Th2CF2 (P-3m1) was studied in DFT (r2SCAN), where its atomic volume equals 17.1 Å³ per atom.
Within DFT (r2SCAN), FePd₂ (P3̄m1) is found to have a net spin moment of 1.27 μB/atom.
Within hybrid DFT (HSE06), ferrous molybdate (C2) is found to have a computed minimum vertical gap between the valence and conduction bands of 1.49 eV.
SrPdIn₂Sn (I4mm) was studied in DFT (r2SCAN), where its reflectance at 450 nm equals 60 %, its reflectance at 550 nm equals 60 %, its reflectance at 633 nm equals 60 % and its reflectance at 650 nm equals 58 %.